We ran r2SCAN+D3(BJ) on As2O3 (R3m, rhombohedral) and found that its electron effective mass is 0.42 m_e. We ran optB88-vdW on CO2 (P42/mnm) and found that its electron effective mass is 0.74 m_e.